Relaxed structures from a DFT study of amorphous Rh65Ti35; melt-quenched

They can include metastable forms, forms that only their symmetry keeps from distorting, and reference structures, such as a clean host or a free molecule. Many lattices were held, and may come from another functional. Learned potentials proposed many of the starting structures, and made any amorphous part.

A cell of the glass (91 Rh and 49 Ti atoms), relaxed in PBEsol with its volume free:
140
Lattice="12.6465 0 0 0 12.6465 0 0 0 12.6465" pbc="T T T"
Rh 3.182 5.891 0.009
Ti 3.159 8.735 0.124
Rh 3.111 0.558 0.182
Ti 0.646 7.191 0.257
Ti 7.939 4.36 0.457
Ti 10.228 6.033 0.454
Rh 7.835 7.266 0.613
Rh 9.133 11.385 0.563
Ti 4.579 3.746 0.892
Ti 12.151 2.399 1.111
Rh 7.135 9.796 1.067
Rh 11.132 8.228 1.237
Ti 5.141 11.523 1.207
Rh 0.722 9.542 1.42
Rh 0.776 0.224 1.519
Ti 5.06 7.037 1.589
Rh 9.817 1.17 1.699
Ti 1.503 4.772 1.697
Rh 2.868 10.998 1.672
Ti 11.298 11.418 1.741
Rh 7.187 12.596 1.879
Rh 5.064 1.568 1.97
Rh 2.245 2.478 2.124
Rh 7.536 2.56 2.119
Rh 10.139 3.809 2.1
Rh 2.436 7.317 2.159
Ti 9.245 9.199 2.243
Rh 11.963 5.864 2.286
Rh 6.43 5.194 2.45
Rh 4.786 9.297 2.487
Rh 9.004 6.07 2.617
Rh 3.726 5.078 2.856
Ti 3.096 0.508 3.081
Rh 7.135 7.752 3.217
Rh 9.18 11.752 3.313
Rh 12.588 3.254 3.414
Ti 6.907 10.412 3.417
Ti 0.375 7.974 3.516
Ti 0.907 11.351 3.559
Rh 2.433 9.464 3.655
Rh 11.629 0.402 3.769
Ti 10.074 2.182 3.903
Rh 10.602 7.579 3.893
Rh 5.061 11.913 3.885
Ti 8.045 4.051 3.964
Rh 11.466 10.118 3.959
Ti 6.675 1.19 4.248
Rh 1.268 5.596 4.185
Rh 4.718 7.221 4.189
Rh 5.38 3.457 4.266
Ti 2.617 3.362 4.435
Ti 11.129 5.18 4.54
Rh 1.249 1.297 4.746
Rh 8.891 9.347 4.709
Rh 2.737 11.659 5.214
Rh 8.642 6.095 5.336
Rh 4.49 9.596 5.33
Rh 3.983 1.403 5.418
Ti 6.122 5.766 5.384
Rh 2.55 7.613 5.455
Ti 6.759 8.583 5.585
Rh 7.363 11.45 5.647
Rh 8.898 0.978 5.714
Ti 10.052 11.444 5.683
Rh 3.668 5.263 5.768
Rh 12.484 7.477 5.89
Rh 9.743 3.56 5.984
Ti 1.347 9.662 6.049
Rh 12.458 3.652 6.059
Rh 12.632 11.926 6.075
Ti 11.462 1.443 6.4
Rh 7.151 3.784 6.447
Ti 10.004 7.758 6.506
Ti 4.987 11.932 6.587
Ti 1.303 5.665 6.676
Rh 6.469 1.191 6.818
Rh 2.164 2.93 6.936
Rh 11.521 9.689 6.983
Ti 4.625 3.36 7.057
Ti 2.02 0.322 7.237
Rh 10.987 5.573 7.302
Rh 8.861 9.82 7.335
Ti 4.399 7.784 7.415
Rh 7.374 7.452 7.58
Rh 6.16 9.973 7.597
Rh 3.453 10.399 7.711
Ti 8.519 2.216 7.93
Ti 8.59 5.245 8.022
Rh 1.793 8.07 8.012
Rh 5.586 5.572 8.07
Rh 10.554 12.092 8.051
Rh 4.094 1.169 8.21
Ti 7.879 11.972 8.214
Rh 0.859 10.711 8.293
Rh 10.846 3.111 8.354
Rh 2.938 5.566 8.526
Rh 0.056 1.126 8.578
Rh 0.361 4.575 8.636
Ti 12.331 7.201 8.792
Rh 6.086 2.713 9.047
Rh 9.662 7.536 9.008
Ti 10.723 9.822 9.36
Rh 2.146 2.672 9.544
Rh 5.287 11.874 9.517
Rh 5.074 9.165 9.739
Rh 7.909 9.591 9.666
Ti 2.682 9.722 9.911
Rh 2.461 12.327 9.87
Rh 7.521 0.798 10.035
Ti 10.379 1.205 10.001
Rh 8.592 3.307 10.14
Ti 6.58 4.746 10.11
Ti 10.889 4.937 10.172
Ti 6.972 7.496 10.225
Ti 4.219 6.832 10.31
Rh 12.316 11.849 10.273
Rh 0.344 9.281 10.514
Rh 4.172 4.24 10.629
Ti 4.13 1.66 10.739
Rh 12.308 2.867 10.656
Rh 1.862 7.289 10.662
Rh 9.515 11.603 10.668
Ti 1.572 4.892 10.766
Rh 8.725 5.924 11.024
Rh 11.294 7.325 11.177
Ti 1.072 1.097 11.385
Ti 6.972 11.056 11.366
Rh 3.994 10.916 11.685
Ti 9.178 8.812 11.848
Rh 6.368 2.93 11.928
Rh 5.795 0.41 12.078
Rh 10.155 3.091 12.223
Rh 5.92 5.791 12.175
Rh 5.496 8.551 12.202
Rh 11.324 10.233 12.188
Ti 1.278 11.131 12.24
Rh 11.231 0.392 12.296
Ti 8.402 1.197 12.324
Rh 2.344 3.14 12.292
Rh 12.355 4.747 12.506

A cell of the glass (91 Rh and 49 Ti atoms), relaxed in PBEsol with its volume free:
140
Lattice="12.6528 0 0 0 12.6528 0 0 0 12.6528" pbc="T T T"
Ti 0.979 9.175 0.08
Rh 3.072 7.369 0.248
Rh 7.68 10.166 0.198
Ti 10.1 8.774 0.293
Ti 12.322 0.322 0.444
Rh 9.903 0.514 0.498
Rh 6.18 3.674 0.64
Rh 5.708 6.508 1.02
Rh 8.141 7.591 0.973
Rh 3.609 2.768 1.107
Ti 0.934 3.169 1.124
Ti 8.175 2.128 1.322
Ti 3.148 0.229 1.357
Ti 10.45 5.957 1.387
Ti 0.72 6.559 1.448
Rh 3.528 10.222 1.406
Ti 5.94 11.347 1.543
Rh 5.719 1.229 1.641
Rh 11.071 2.578 1.583
Rh 10.289 10.799 1.564
Rh 0.223 10.901 1.8
Rh 8.106 5.101 1.875
Rh 2.511 5.023 1.998
Rh 8.089 12.232 2.23
Rh 11.721 8.325 2.282
Ti 3.783 7.456 2.526
Rh 6.008 8.913 2.478
Rh 0.903 0.81 2.582
Rh 1.686 8.773 2.65
Ti 8.466 9.526 2.727
Rh 12.425 4.642 2.869
Rh 4.965 4.825 2.91
Ti 11.08 0.205 2.99
Rh 6.919 3.15 3.28
Ti 9.847 3.842 3.359
Ti 6.865 6.736 3.352
Rh 9.476 7.136 3.36
Rh 4.513 12.168 3.365
Ti 4.202 2.424 3.532
Ti 2.028 11.133 3.53
Rh 1.805 3.043 3.73
Rh 9.151 1.521 3.766
Rh 1.435 6.518 3.97
Ti 6.636 0.824 4.117
Rh 4.152 9.737 4.15
Rh 11.869 2.274 4.232
Rh 9.493 11.262 4.266
Ti 11.589 6.308 4.378
Rh 6.715 10.784 4.354
Rh 12.168 11.028 4.419
Ti 3.122 5.05 4.723
Rh 8.182 5.144 4.681
Rh 4.812 6.966 4.673
Rh 2.671 0.697 4.79
Rh 0.31 8.648 4.946
Ti 10.56 9.068 4.933
Rh 7.991 8.432 5.19
Ti 5.868 4.385 5.317
Ti 0.333 0.337 5.434
Ti 2.682 8.341 5.42
Rh 0.609 4.559 5.707
Rh 7.78 2.708 5.804
Rh 10.545 4.027 5.759
Rh 8.007 0.018 5.935
Rh 4.94 2.004 5.942
Ti 4.746 11.867 5.909
Rh 2.107 10.868 6.001
Ti 10.147 1.437 6.113
Rh 9.77 6.701 6.07
Ti 5.797 8.935 6.078
Ti 2.24 2.539 6.368
Rh 6.651 6.383 6.64
Ti 8.448 10.391 6.624
Rh 10.701 11.753 6.68
Rh 12.447 2.247 6.897
Rh 12.256 7.02 6.892
Rh 3.832 4.375 7.031
Rh 3.913 7.095 7.144
Ti 12.625 10.149 7.141
Ti 8.634 4.737 7.296
Rh 3.175 0.438 7.406
Ti 1.669 5.972 7.566
Rh 10.478 8.945 7.579
Rh 4.058 9.972 7.568
Ti 6.596 1.096 7.672
Ti 8.354 7.785 7.826
Rh 6.364 11.258 7.766
Ti 11.729 4.417 7.917
Rh 1.724 8.551 7.855
Rh 0.646 12.414 7.949
Rh 6.407 3.659 7.984
Rh 9.029 2.527 8.248
Rh 6.053 8.242 8.511
Rh 1.53 3.548 8.646
Rh 8.819 12.525 8.619
Ti 5.205 5.723 8.742
Rh 10.269 6.281 8.735
Rh 11.195 1.11 8.876
Ti 4.169 2.592 8.884
Rh 8.259 9.867 9.128
Rh 11.054 11.02 9.189
Ti 12.199 7.934 9.327
Rh 7.553 6.087 9.363
Ti 2.859 11.261 9.36
Rh 4.823 0.181 9.529
Ti 3.647 8.215 9.483
Rh 3.02 5.538 9.739
Rh 2.185 1.02 9.784
Rh 0.854 10.078 9.887
Rh 12.642 5.493 9.989
Rh 7.017 1.751 10.057
Rh 10.625 3.703 10.117
Rh 5.425 10.041 10.143
Ti 8.127 3.854 10.289
Ti 7.03 11.8 10.338
Ti 0.052 12.465 10.394
Rh 10.13 8.714 10.475
Ti 0.214 2.821 10.613
Rh 5.607 4.083 10.628
Rh 1.572 7.558 10.599
Ti 9.533 1.267 10.798
Rh 2.934 3.248 11.01
Rh 5.276 6.96 11.016
Ti 7.63 8.249 10.953
Ti 9.872 6.123 11.17
Rh 9.345 11.389 11.168
Rh 3.216 9.584 11.447
Ti 4.993 1.743 11.771
Rh 11.788 10.604 11.875
Rh 1.591 5.272 12.031
Rh 7.542 5.639 11.963
Rh 11.963 7.199 12.052
Rh 4.614 11.846 12.092
Rh 1.781 11.518 12.185
Rh 1.724 1.43 12.306
Rh 7.319 0.266 12.397
Rh 9.309 3.718 12.527
Rh 11.818 4.494 12.507
Ti 4.073 5.025 12.486
Ti 5.353 8.926 12.636

A cell of the glass (91 Rh and 49 Ti atoms), relaxed in PBEsol with its volume free:
140
Lattice="12.641 0 0 0 12.641 0 0 0 12.641" pbc="T T T"
Ti 5.857 4.722 0.339
Rh 3.211 9.505 0.446
Rh 1.887 2.244 0.517
Rh 8.558 10.006 0.452
Ti 1.976 12.079 0.466
Rh 6.016 1.872 0.584
Rh 10.046 1.891 0.635
Rh 12.353 7.694 0.774
Rh 0.977 4.753 0.932
Rh 9.628 7.24 0.995
Rh 5.857 9.73 0.964
Rh 2.205 7.287 1.2
Rh 11.78 10.436 1.231
Rh 10.159 4.468 1.326
Ti 6.26 12.121 1.291
Rh 12.495 0.442 1.426
Ti 10.019 12.188 1.468
Rh 7.736 3.475 1.683
Rh 3.888 0.606 1.802
Rh 3.916 3.198 1.917
Ti 5.455 7.313 1.952
Ti 1.332 9.541 2.052
Rh 12.183 3.009 2.211
Ti 3.346 5.493 2.192
Rh 7.923 0.957 2.429
Rh 7.6 8.272 2.418
Ti 3.908 10.92 2.362
Ti 11.784 5.853 2.532
Ti 8.131 5.732 2.587
Ti 9.893 9.463 2.584
Rh 7.809 10.919 2.812
Ti 1.672 1.904 2.953
Ti 9.922 2.273 3.112
Rh 5.748 4.903 3.116
Ti 5.794 2.257 3.18
Rh 3.679 8.489 3.226
Rh 1.771 11.924 3.2
Rh 12.09 8.475 3.39
Rh 1.535 4.466 3.629
Rh 9.804 7.253 3.787
Ti 1.553 7.174 3.937
Ti 5.954 9.818 4.036
Rh 9.768 12.229 3.969
Rh 5.802 12.406 3.978
Rh 12.166 1.014 4.123
Ti 12.13 11.068 4.107
Rh 10.067 4.634 4.189
Rh 7.79 3.286 4.354
Rh 5.92 7.27 4.512
Rh 3.87 3.368 4.581
Ti 3.559 0.746 4.67
Ti 12.155 3.467 4.681
Rh 3.606 6.023 4.801
Rh 1.521 9.62 4.798
Rh 3.775 10.799 4.926
Rh 12.173 6.169 5.046
Ti 7.888 0.834 5.095
Rh 10.185 9.739 5.136
Ti 8.01 8.35 5.191
Rh 7.98 5.74 5.338
Rh 7.812 10.949 5.55
Rh 10.099 2.149 5.609
Rh 1.588 2.298 5.567
Ti 5.722 4.701 5.788
Ti 3.923 8.374 5.777
Rh 1.305 12.26 5.806
Rh 5.931 2.003 5.917
Ti 12.197 8.533 6.122
Ti 1.512 4.977 6.249
Rh 11.081 12.329 6.176
Rh 9.962 7.114 6.442
Rh 1.849 7.428 6.639
Rh 11.61 4.207 6.847
Rh 5.66 9.779 6.808
Rh 4.284 12.5 6.865
Ti 8.314 3.502 6.964
Ti 3.637 2.611 7.081
Ti 12.216 1.623 7.216
Rh 12.566 10.525 7.239
Rh 5.562 6.932 7.293
Rh 8.908 0.58 7.353
Ti 2.65 10.612 7.386
Rh 3.625 5.096 7.474
Rh 8.185 9.012 7.555
Ti 6.706 12.087 7.647
Ti 9.765 10.795 7.723
Ti 7.805 6.364 7.799
Rh 12.19 6.615 7.826
Rh 1.823 0.906 8.041
Rh 1.317 3.482 8.188
Rh 6.138 4.237 8.224
Rh 5.519 1.64 8.425
Rh 10.244 2.678 8.508
Rh 9.87 5.329 8.455
Rh 3.672 8.614 8.512
Ti 10.381 8.041 8.753
Ti 1.008 8.63 8.851
Rh 11.057 12.492 8.994
Rh 1.793 6.052 9.129
Rh 7.781 2.096 9.183
Ti 6.43 8.566 9.207
Rh 5.088 10.858 9.221
Rh 1.087 11.426 9.345
Ti 3.822 0.248 9.45
Ti 12.164 4.682 9.537
Rh 3.446 2.828 9.578
Rh 11.503 9.993 9.693
Rh 8.325 12.099 9.669
Rh 12.381 1.971 9.912
Ti 8.088 4.428 9.985
Ti 4.127 5.437 10.002
Rh 6.447 6.269 10.346
Rh 8.701 9.41 10.266
Rh 12.293 7.358 10.515
Ti 2.841 10.419 10.58
Ti 9.866 1.314 10.674
Rh 9.435 6.783 10.717
Rh 6.105 0.636 10.755
Rh 5.672 3.438 10.806
Rh 2.592 7.994 10.849
Rh 1.876 0.774 10.931
Rh 1.406 3.742 10.86
Rh 10.317 3.837 11.087
Rh 5.091 8.939 11.131
Ti 6.81 10.807 11.255
Rh 10.112 11.379 11.488
Ti 12.307 12.114 11.532
Ti 1.527 6.077 11.673
Rh 8 2.709 11.793
Rh 0.726 9.757 11.788
Ti 3.99 1.816 11.911
Ti 10.68 8.895 11.915
Rh 4.383 11.702 12.058
Ti 11.288 5.777 12.223
Ti 7.429 7.815 12.193
Ti 12.25 2.565 12.291
Rh 3.418 4.381 12.307
Rh 8.134 0.143 12.4
Rh 4.528 6.821 12.446
Rh 8.16 5.316 12.465
